Computed values

1. the reaction SiH2OC(CF3)(CHC(CF3)(O))* → hfac* + SiH2* on Ir(100), hfac: hexafluoroacetylacetonate: optB88-vdW//rev-vdW-DF2 (remark: the same calculation in rev-vdW-DF2 missed its lab check; the saddle is mainly another motion than the bond's breaking; further bonds break past the saddle) activation energy (E$_{a}$) relative to the adsorbed reactant state 0.37 eV